DFT results

* ZrMoN2 in P-6m2, no. 187, +1% biaxial (0001) strain at constant perpendicular cell length: GGA-PBE density of states within about 0.2 eV of the Fermi level 0.540 states/eV per atom, mean Fermi velocity 2.669 10⁵ m/s